Computed values

Calculations on wurtzite GaN with Sc on 16.7% of the cation sites ((0001) film at 0% biaxial strain, one quasi-random Ga40Sc8N48 cell, lowest unconstrained path found for polarization reversal in 48 formula units) with DFT-LDA (remark: not checked against measurements) yield a switching barrier of 104.1 meV per formula unit.